DFT results

With r2SCAN+rVV10, we obtain for BaNH (barium imide) [No. 62] a formation energy of -0.78 eV/atom. Experiment gives BaNH (Fm-3m) a formation enthalpy of -53.8 kcal/mol (298 K). Calculations on CaSnTe2 [P4/mmm] with r2SCAN+rVV10 yield a minimum optical phonon frequency at q = 0 of -23 cm^-1 and a wavenumber of the highest vibrational mode at the Brillouin zone center with TO–LO splitting of 181 cm^-1. With HSE06 hybrid DFT, we obtain for AsLi₂Sb [No. 14] a calculated bandgap energy of 0.66 eV. With optB86b-vdW, we obtain for RhSbTe [No. 198] a ρ_calc of 8.74 g/cc and an energy relative to competing phases of -62 meV atom⁻¹. Experiment gives RhSbTe (pyrite type) a density of 8.96 g/cm³ (298 K, X-ray density). With r2SCAN+rVV10, we obtain for ClHg₂Sb₃ [No. 15] a ρ_calc of 7.25 g/cc, an energy relative to competing phases of 15 meV atom⁻¹ and an E_coh per atom of 2.10 eV/atom. With HSE06 hybrid DFT, we obtain for K₂PdCl₆ (potassium hexachloropalladate) [No. 225] a formation energy of -1.25 eV/atom. When K2PdCl6 (Fm-3m) is measured, the formation enthalpy is -1188 kJ/mol (298 K). With r2SCAN meta-GGA, we obtain for Cu2GaBSe4 [I-4] a hole effective mass in the heaviest direction of 0.89 m0, an energy separation to the next band at the valence band maximum of 0.12 eV, a minimum interband spacing to the next-higher band over near-edge electron states of 0.66 eV, a minimum VB1–VB2 splitting over states near the VBM of 0.06 eV and an average effective mass of the heavier carrier of 0.80 m0. With Boltzmann transport at a constant relaxation time (r2SCAN's bands fitted to HSE06's, with spin-orbit coupling), we obtain for H₄Li₂Pd [No. 136] (temperature: 600, bands: hse06, doping: 21) an n-type Seebeck coefficient S (CRTA, n = 10²¹ cm⁻³, T = 600 K) of -120 μV K⁻¹, an electron conductivity effective mass at n = 10²¹ cm⁻³ and 600 K of 1.11 m0, an n-type Fermi surface complexity factor Nv*K* (10²¹ cm⁻³, 600 K) of 2.9, a maximum n-type power factor at 600 K (τ = 10 fs) of 40.0 μW/(cm K²), an n-type PF_max (best axis, 600 K, τ = 10 fs) of 56.5 μW/(cm K²) and an n-type PF_best/PF_worst at 600 K and the optimal doping for the best axis of 7.8. Calculations on ClFHRb [No. 8] with r2SCAN meta-GGA yield a volume of 25.1 Å³ per atom. With DFT (PBEsol), we obtain for CaPd5P [P4/mmm] a room-temperature resistivity of 10.6 uOhm cm. Calculations on orthorhombic calcium titanium oxide (gap: G0W0, wavelength: 589, thickness: 500) with r2SCAN with independent particles and G0W0's gap, at 589 nm yield a n at 589 nm (for ħω < direct Eg) of 2.27 and a birefringence Δn at 589 nm for a photon energy below the direct gap of 0.005. Calculations on HfS₂ (hafnium disulphide) [No. 166] with HSE06 hybrid DFT yield a calculated bandgap energy of 2.09 eV. Experiment gives HfS2 (P-3m1) a band gap of 1.96 eV.